With LC-ωPBE-D3(BJ)/SMD//B3LYP-D4, we obtain for HF$_{2}$⁻ attack, with NH$_{4}$⁺, on the Si-Si bond of SiF$_{2}$-Si in water, at an edge site of a ten-atom Si cluster capped with H that models a Si(100) surface (3 more waters included explicitly, 1 mol dm⁻³ etchant with its components already associated, proceeds associatively) (remark: this method missed its lab check) a reactant-complex free energy at 25 °C, referenced to the free reactants of 24.9 kJ/mol, a first transition-state free energy referenced to the reactants at infinite separation (silicon–fluorine bond formation, 25 °C) of 28.3 kJ/mol, a relative free energy ΔG of the adduct IM1 at 25 °C (separated reactants taken as zero) of 7.0 kJ/mol, a G(INT2) − G(separated reactants) at 25 °C (bond broken, new group on the center) of 61.1 kJ/mol, a ΔG(25 °C) for separated reactants → TS3 (H transfer accompanying Si–O formation) of 69.1 kJ/mol and a Gibbs free energy of the product complex relative to the separated reactants at 25 °C of -103.1 kJ/mol.
With ωB97M-V/SMD//B3LYP-D4, we obtain for aqueous In-N scission with HCl as the etching species (InCl$_{2}$(H$_{2}$O)-NHIn(OH)$_{2}$(H$_{2}$O) cluster for InN) (1 M pre-complexed etchant, +3 explicit H2O, new metal-ligand bond forms first) (remark: this method missed its lab check; includes the metal's uptake of water; the metal may hold too few waters; forms with a further bridge, which can be much lower, were left out) a reactant-complex free energy at 25 °C, referenced to the free reactants of -75.2 kJ/mol, a first transition-state free energy referenced to the reactants at infinite separation (indium–chlorine bond formation, 25 °C) of -61.4 kJ/mol, a Gibbs free energy of the intermediate (bond intact, new non-water ligand on the metal) relative to the separated reactants at 25 °C of -82.3 kJ/mol, a Gibbs free energy of TS2 (In–N bond cleavage with 2 H transfers) relative to the separated reactants at 25 °C of -15.5 kJ/mol and a Gibbs free energy of the product complex relative to the separated reactants at 25 °C of -97.2 kJ/mol.
Calculations on the cleavage of the Si–O bond by aqueous OH⁻ in the Si(OH)$_{2}$F-OSiH$_{3}$ cluster model of SiO$_{2}$ (microsolvated by 6 extra waters, 1 mol/L etchant, associative route) with ωB97M-V/C-PCM//B3LYP-D4 (remark: this method missed its lab check) yield a reactant-complex free energy at 25 °C, referenced to the free reactants of -32.2 kJ/mol, a first transition-state free energy referenced to the reactants at infinite separation (silicon–oxygen bond formation, 25 °C) of 16.3 kJ/mol, a relative free energy ΔG of the adduct IM1 at 25 °C (separated reactants taken as zero) of 15.9 kJ/mol, a second-intermediate free energy referenced to the free reactants (adduct, 25 °C) of 23.3 kJ/mol, a Gibbs energy ΔG at 25 °C of the third intermediate (an adduct) referenced to infinitely separated reactants of -32.9 kJ/mol and a relative Gibbs energy of TS4 (Si-O bond breaking, 25 °C, separated reactants set to zero) of 12.2 kJ/mol.
Calculations on the aqueous cleavage of the Si-C bond of Si(OH)2F-CH2SiH3 (a cluster model of SiC or SiCO) by water (helped by ethylenediamine) (3 further explicit waters, etchant at 1 mol/L, associative path) with ωB97M-V/SMD//B3LYP-D4 (remark: this method missed its lab check) yield a reactant-complex free energy at 25 °C, referenced to the free reactants of 1.5 kJ/mol, a Gibbs free energy of the first transition state (Si-O bond formation and 2 H transfers) relative to the separated reactants at 25 °C of 35.5 kJ/mol, a relative Gibbs energy of the intermediate adduct (25 °C, separated reactants taken as zero) of 27.2 kJ/mol, a relative Gibbs energy of TS2 at 25 °C (Si-C cleavage and 2 H transfers, separated reactants = 0) of 119.1 kJ/mol and a Gibbs free energy of the product complex relative to the separated reactants at 25 °C of -82.5 kJ/mol.
Calculations on Si–C bond cleavage in the SiC or SiCO cluster model SiF$_{3}$-CH$_{2}$Si(OH)$_{3}$ by HF in aqueous solution (microsolvated by 3 extra waters, 1 mol/L etchant, associative route) with r²SCAN-D4/SMD//B3LYP-D4 (remark: this method missed its lab check) yield a reactant-complex free energy at 25 °C, referenced to the free reactants of 14.9 kJ/mol, a Gibbs energy of activation for TS1 measured from the separated reactants (Si-F formation and H transfer, 25 °C) of 27.2 kJ/mol, a relative Gibbs energy of the intermediate adduct (25 °C, separated reactants taken as zero) of 8.3 kJ/mol, a free-energy barrier height of TS2 vs. free reactants (Si–O made, Si–C broken, H transferred), 25 °C of 118.0 kJ/mol and a Gibbs free energy of the product complex relative to the separated reactants at 25 °C of -86.0 kJ/mol.
Calculations on the aqueous oxidation of the Si-Si bond of SiH(OSiH3)(SiH3)-SiH3 (a cluster model of silicon's native oxide) by H2SO5 (nonconcerted oxidation, 3 additional explicit H₂O, 1 M preformed etchant complex) with ωB97M-V/C-PCM//B3LYP-D4 (remark: this method missed its lab check) yield a reactant-complex free energy at 25 °C, referenced to the free reactants of 32.7 kJ/mol, a Gibbs energy of activation for TS1 measured from the separated reactants (Si-O formation and H transfer, 25 °C) of 98.8 kJ/mol, a relative Gibbs energy of the intermediate adduct (25 °C, separated reactants taken as zero) of 86.4 kJ/mol, a ΔG(TS2) vs. separated reactants (Si–O formation, Si–Si and O–O scission, H transfer, 25 °C) of 108.8 kJ/mol and a Gibbs free energy of the product complex relative to the separated reactants at 25 °C of -505.0 kJ/mol.
With r²SCAN-D4/SMD//B3LYP-D4, we obtain for the aqueous cleavage of the Si-O bond of Si(OH)F2-OH by HO2⁻ (keeping its O-O bond) (microsolvated by 3 extra waters, 1 mol/L etchant, associative route) (remark: this method missed its lab check) a reactant-complex free energy at 25 °C, referenced to the free reactants of -37.6 kJ/mol, a first transition-state free energy referenced to the reactants at infinite separation (silicon–oxygen bond formation, 25 °C) of 0.8 kJ/mol, a relative Gibbs energy of the intermediate adduct (25 °C, separated reactants taken as zero) of -37.2 kJ/mol, a ΔG(TS2, Si–O cleavage + H transfer) vs. separated reactants at 25 °C of 31.3 kJ/mol and a Gibbs free energy of the product complex relative to the separated reactants at 25 °C of -14.3 kJ/mol.
With DLPNO-CCSD(T)/CBS//B3LYP-D4 plus ωB97M-V/SMD solvation, we obtain for OH⁻ attack on an AlCl₂(H₂O)-NH₂ cluster representing AlN with Al–N bond rupture in aqueous medium (3 further explicit waters, etchant at 1 mol/L, hydrolysis) (remark: this method missed its lab check; includes the metal's uptake of water; the metal may hold too few waters) a reactant-complex free energy at 25 °C, referenced to the free reactants of -56.6 kJ/mol, a free energy barrier to Al–N bond breaking measured from the isolated reactants at 25 °C of -29.3 kJ/mol and a Gibbs free energy of the product complex relative to the separated reactants at 25 °C of -54.6 kJ/mol.
Calculations on the aqueous cleavage of the Si-O bond of Si(OH)2-O in the ring Si(OH)2O(SiH2O)2 (a cluster model of strained SiO2) by HF with H3PO4 (3 further explicit waters, etchant at 1 mol/L, its parts already together, associative path) with r²SCAN-D4/SMD//B3LYP-D4 (remark: this method missed its lab check) yield a reactant-complex free energy at 25 °C, referenced to the free reactants of 19.8 kJ/mol, a first transition-state free energy referenced to the reactants at infinite separation (silicon–fluorine bond formation, 25 °C) of 45.9 kJ/mol, a relative Gibbs energy of the intermediate adduct (25 °C, separated reactants taken as zero) of 24.3 kJ/mol, a ΔG(TS2, Si–O cleavage + H transfer) vs. separated reactants at 25 °C of 30.1 kJ/mol and a Gibbs free energy of the product complex relative to the separated reactants at 25 °C of -16.3 kJ/mol.
With ωB97M-V/C-PCM//B3LYP-D4, we obtain for the solution-phase Si-Si bond oxidation of Si(SiH$_{3}$)(OH)$_{2}$-SiH$_{3}$ (Si cluster model, oxidizer: Cl$_{2}$, solvent: water) (3 extra explicit waters, c(etchant) = 1 mol/L, oxidation in one step) (remark: this method missed its lab check) a reactant-complex free energy at 25 °C, referenced to the free reactants of 16.0 kJ/mol, a Gibbs energy barrier ΔG‡ from separated reactants, Si-Si and Cl-Cl rupture with 2 Si-Cl bonds formed, 25 °C of 72.0 kJ/mol and a Gibbs free energy of the product complex relative to the separated reactants at 25 °C of -408.9 kJ/mol.
With LC-ωPBE-D3(BJ)/SMD//B3LYP-D4, we obtain for the aqueous-phase reaction in which peroxyacetic acid oxidizes the Si–H bond of the silicon model cluster SiH(SiH$_{3}$)(OH)–H (extra explicit H2O: 3, etchant: 1 mol/L, reaction type: multistep oxidation) (remark: this method missed its lab check) a reactant-complex free energy at 25 °C, referenced to the free reactants of 18.7 kJ/mol, a relative free energy ΔG of the adduct IM1 at 25 °C (separated reactants taken as zero) of 79.2 kJ/mol, a ΔG‡ of TS2 (2 H transfers) measured from the separated reactants at 25 °C of 73.6 kJ/mol, a second-intermediate free energy referenced to the free reactants (adduct, 25 °C) of 32.7 kJ/mol, a Gibbs energy of the third transition state relative to the separated reactants (H-O forms, Si-H breaks, O-O breaks and 3 H transfers, 25 °C) of 114.3 kJ/mol and a Gibbs free energy of the product complex relative to the separated reactants at 25 °C of -428.6 kJ/mol.
With ωB97M-V/C-PCM//B3LYP-D4, we obtain for the In–O cleavage reaction In(OH)$_{2}$(H$_{2}$O)–OSi(OH)$_{3}$ + H$_{2}$O$_{2}$ in water (indium silicate cluster model, O–O bond unbroken) (3 extra explicit H2O, [etchant] = 1 M, incoming ligand coordinates to the metal first) (remark: this method missed its lab check; includes the metal's uptake of water; the metal may hold too few waters; forms with a further bridge, which can be much lower, were left out) a reactant-complex free energy at 25 °C, referenced to the free reactants of -43.6 kJ/mol, a first transition-state free energy referenced to the reactants at infinite separation (indium–oxygen bond formation, 25 °C) of -22.0 kJ/mol, a Gibbs free energy of the first intermediate (bond intact, new non-water ligand on the metal) relative to the separated reactants at 25 °C of -28.9 kJ/mol, a ΔG‡ of TS2 (2 H transfers) measured from the separated reactants at 25 °C of -18.6 kJ/mol, a ΔG of the second intermediate vs. separated reactants (bond intact, new ligand other than H2O on the metal, 25 °C) of -31.6 kJ/mol and a free energy of the third transition state (2 hydrogen transfers) relative to the isolated reactants at 25 °C of -6.9 kJ/mol.
With r²SCAN-D4/SMD//B3LYP-D4, we obtain for aqueous Ge-O scission with HCl as the etching species (Ge(SiH$_{3}$)$_{3}$-OH cluster for SiGe) (3 more waters included explicitly, 1 mol dm⁻³ etchant with its components already associated, proceeds associatively) (remark: this method missed its lab check) a reactant-complex free energy at 25 °C, referenced to the free reactants of 11.9 kJ/mol, a first transition-state free energy referenced to the reactants at infinite separation (germanium–chlorine bond formation, 25 °C) of 32.9 kJ/mol, a relative Gibbs energy of the intermediate adduct (25 °C, separated reactants taken as zero) of -5.2 kJ/mol and a Gibbs free energy of the product complex relative to the separated reactants at 25 °C of -9.2 kJ/mol.
With PBE0-D3(BJ)/SMD//B3LYP-D4, we obtain for neutral aqueous hydrolysis of TaO(OH)$_{2}$–OTaO(OH)$_{2}$ (a cluster mimicking Ta$_{2}$O$_{5}$) at the Ta–O bond (4 extra explicit H2O, pure water, hydrolysis reaction) (remark: this method missed its lab check; includes the metal's uptake of water; the metal may hold too few waters; forms with a further bridge, which can be much lower, were left out) a reactant-complex free energy at 25 °C, referenced to the free reactants of -78.7 kJ/mol, a free energy barrier to Ta–O bond breaking measured from the isolated reactants at 25 °C of -17.4 kJ/mol and a Gibbs free energy of the product complex relative to the separated reactants at 25 °C of -41.7 kJ/mol.
Calculations on the aqueous hydrolysis by water of the Ti-O bond in the titanium silicate cluster model TiF$_{3}$-OSi(OH)$_{3}$ (3 extra explicit H2O, pure water, hydrolysis reaction) with ωB97M-V/C-PCM//B3LYP-D4 (remark: this method missed its lab check; includes the metal's uptake of water; the metal may hold too few waters; forms with a further bridge, which can be much lower, were left out) yield a reactant-complex free energy at 25 °C, referenced to the free reactants of -59.6 kJ/mol and a Gibbs free energy of the product complex relative to the separated reactants at 25 °C of -32.3 kJ/mol.
With PBE0-D3(BJ)/SMD//B3LYP-D4, we obtain for the aqueous cleavage of the Si-O bond of Si(OH)3-OSi(OH)3 (a cluster model of SiO2) by HF (4 further explicit waters, etchant at 1 mol/L, associative path) (remark: this method missed its lab check) a reactant-complex free energy at 25 °C, referenced to the free reactants of 7.6 kJ/mol, a first transition-state free energy referenced to the reactants at infinite separation (silicon–fluorine bond formation, 25 °C) of 54.3 kJ/mol, a relative free energy ΔG of the adduct IM1 at 25 °C (separated reactants taken as zero) of 24.5 kJ/mol, a Gibbs free energy change from the isolated reactants to the second transition state (hydrogen transfer) at 25 °C of 34.3 kJ/mol, a second-intermediate free energy referenced to the free reactants (adduct, 25 °C) of 36.7 kJ/mol and a ΔG‡ for Si-O bond cleavage via TS3 measured from the separated reactants at 25 °C of 39.1 kJ/mol.
With PBE0-D3(BJ)/SMD//B3LYP-D4, we obtain for the oxidative attack of H$_{2}$SO$_{5}$ in water on the Si–Si bond of SiH(OH)-Si at a (100)-type edge of the hydrogen-terminated Si10 cage model of silicon (nonconcerted oxidation, 3 additional explicit H₂O, 1 M preformed etchant complex) (remark: this method missed its lab check) a reactant-complex free energy at 25 °C, referenced to the free reactants of 12.7 kJ/mol, a Gibbs free energy of the first transition state (Si-O bond formation and 2 H transfers) relative to the separated reactants at 25 °C of 87.6 kJ/mol, a relative Gibbs energy of the intermediate adduct (25 °C, separated reactants taken as zero) of 82.0 kJ/mol, a ΔG(TS2) vs. separated reactants (Si–O formation, Si–Si and O–O scission, H transfer, 25 °C) of 91.0 kJ/mol and a Gibbs free energy of the product complex relative to the separated reactants at 25 °C of -464.5 kJ/mol.
Calculations on the GeH(SiH$_{3}$)$_{2}$-H + HO$_{2}$⁻ reaction (Ge-H oxidation in water, cluster model of SiGe) (3 extra explicit waters, c(etchant) = 1 mol/L, oxidation in one step) with r²SCAN-D4/SMD//B3LYP-D4 (remark: this method missed its lab check) yield a reactant-complex free energy at 25 °C, referenced to the free reactants of 21.7 kJ/mol, a ΔG$_{TS}$ relative to separated reactants, Ge-O formation, H-O formation, Ge-H scission, O-O scission and H transfer, 25 °C of 78.5 kJ/mol and a Gibbs free energy of the product complex relative to the separated reactants at 25 °C of -334.0 kJ/mol.
Calculations on neutral aqueous hydrolysis of Ti(OH)$_{3}$–OTi(OH)$_{3}$ (a cluster mimicking TiO$_{2}$) at the Ti–O bond (in water alone, 1 additional explicit solvent water, hydrolytic cleavage) with ωB97M-V/SMD//B3LYP-D4 (remark: this method missed its lab check; includes the metal's uptake of water; the metal may hold too few waters; forms with a further bridge, which can be much lower, were left out) yield a reactant-complex free energy at 25 °C, referenced to the free reactants of 11.0 kJ/mol, a free energy barrier to Ti–O bond breaking measured from the isolated reactants at 25 °C of 43.7 kJ/mol and a Gibbs free energy of the product complex relative to the separated reactants at 25 °C of 38.0 kJ/mol.
Calculations on the aqueous cleavage of the Si-O bond of Si(OH)2-O in the ring Si(OH)2O(SiH2O)3 (a cluster model of SiO2) by HF with H3PO4 (3 more waters included explicitly, 1 mol dm⁻³ etchant with its components already associated, proceeds associatively) with ωB97M-V/SMD//B3LYP-D4 (remark: this method missed its lab check) yield a reactant-complex free energy at 25 °C, referenced to the free reactants of 24.0 kJ/mol, a Gibbs energy of activation for TS1 measured from the separated reactants (Si-F formation and H transfer, 25 °C) of 56.3 kJ/mol, a relative Gibbs energy of the intermediate adduct (25 °C, separated reactants taken as zero) of 45.2 kJ/mol and a Gibbs free energy of the product complex relative to the separated reactants at 25 °C of 14.8 kJ/mol.
With r²SCAN-D4/SMD//B3LYP-D4, we obtain for the aqueous cleavage of the Ge-O bond of Ge(GeH3)(OH)2-OGeH3 (a cluster model of germanium's native oxide) by H2O2 (keeping its O-O bond) (microsolvated by 3 extra waters, 1 mol/L etchant, associative route) (remark: this method missed its lab check) a reactant-complex free energy at 25 °C, referenced to the free reactants of 13.3 kJ/mol, a relative free energy ΔG of the adduct IM1 at 25 °C (separated reactants taken as zero) of 59.9 kJ/mol, a second-intermediate free energy referenced to the free reactants (adduct, 25 °C) of 40.4 kJ/mol and a Gibbs free energy of the product complex relative to the separated reactants at 25 °C of 22.1 kJ/mol.
Calculations on neutral aqueous hydrolysis of GeH$_{2}$(SiH$_{3}$)–SiH$_{3}$ (a cluster mimicking SiGe) at the Ge–Si bond (adduct-free direct route in pure H₂O, 2 explicit waters in addition to the reactants) with r²SCAN-D4/SMD//B3LYP-D4 (remark: this method missed its lab check) yield a reactant-complex free energy at 25 °C, referenced to the free reactants of 23.8 kJ/mol, a Gibbs free energy of the transition state (Ge–O formation, Ge–Si cleavage and H transfer) relative to the separated reactants at 25 °C of 201.7 kJ/mol and a Gibbs free energy of the product complex relative to the separated reactants at 25 °C of 36.9 kJ/mol.
With r²SCAN-D4/SMD//B3LYP-D4, we obtain for acid hydrolysis of the Si–O bond in the SiO$_{2}$ cluster model SiF$_{3}$-OSi(OH)$_{3}$ by aqueous H$_{3}$O⁺ (microsolvated by 6 extra waters, 1 mol/L etchant, associative route) (remark: this method missed its lab check; probably too high, as the hydronium must stay beside the bond) a reactant-complex free energy at 25 °C, referenced to the free reactants of 14.0 kJ/mol, a relative free energy ΔG of the adduct IM1 at 25 °C (separated reactants taken as zero) of 8.9 kJ/mol, a Gibbs free energy change from the isolated reactants to the second transition state (hydrogen transfer) at 25 °C of 34.2 kJ/mol, a second-intermediate free energy referenced to the free reactants (adduct, 25 °C) of 33.9 kJ/mol, a ΔG‡ for Si-O bond cleavage via TS3 measured from the separated reactants at 25 °C of 37.5 kJ/mol and a Gibbs free energy of the product complex relative to the separated reactants at 25 °C of 25.6 kJ/mol.
Calculations on the aqueous cleavage of the Si-O bond of Si(OH)3-OSO2OH (a cluster model of SiO2 in sulfuric acid) by HO2⁻ (keeping its O-O bond) (microsolvated by 3 extra waters, 1 mol/L etchant, associative route) with LC-ωPBE-D3(BJ)/SMD//B3LYP-D4 (remark: this method missed its lab check) yield a reactant-complex free energy at 25 °C, referenced to the free reactants of -126.1 kJ/mol, a first transition-state free energy referenced to the reactants at infinite separation (silicon–oxygen bond formation, 25 °C) of -87.2 kJ/mol, a relative free energy ΔG of the adduct IM1 at 25 °C (separated reactants taken as zero) of -92.3 kJ/mol, a ΔG‡ of TS2 (2 H transfers) measured from the separated reactants at 25 °C of -90.4 kJ/mol, a second-intermediate free energy referenced to the free reactants (adduct, 25 °C) of -91.1 kJ/mol and a ΔG‡ for Si-O bond cleavage via TS3 measured from the separated reactants at 25 °C of -79.8 kJ/mol.